HSE06 gives trigonal ordered Hf0.5Zr0.5S2 (P-3m1) (+4.5% isotropic strain within the (0001) plane) a theoretical band-gap energy of 1.7 eV.